First-principles data

Q: What does LDA on rescaled PBEsol geometries give for the ledge along [0001] on the (10$\bar{1}$0)-oriented surface of Co (P6$_3$/mmc) (unreconstructed, terrace ending in a close pair of planes, one layer high, from the vicinal (4-1-30) surface with terraces 8.6 Å wide, lowest-energy edge termination in PBEsol, whose least coordinated atom is Co with 7 neighbours) (remark: such dipoles came out smaller than the few measured ones)?
A: The step dipole moment per repeat unit (positive when it reduces the work function) is 0.183 D.

Q: What does r2SCAN+rVV10 on rescaled PBEsol geometries give for the ledge along [010] on the (100)-oriented surface of Ni (Fm$\bar{3}$m) (unreconstructed, one layer high, from the vicinal (301) surface with terraces 5.2 Å wide) (remark: such dipoles came out smaller than the few measured ones)?
A: The step dipole moment per repeat unit (positive when it reduces the work function) is 0.238 D.

Task: estimate the r2SCAN+rVV10 on rescaled PBEsol geometries result for the open step along [1-100] on the (0001) surface of Ti (P63/mmc) (unreconstructed, one layer high, from the vicinal (11-29) surface with terraces 6.5 Å wide, mean of two alternating steps) (remark: run without spin, though a magnetic state lies lower; such dipoles came out smaller than the few measured ones).
Answer: step dipole moment per repeat unit (positive when it reduces the work function) 0.789 D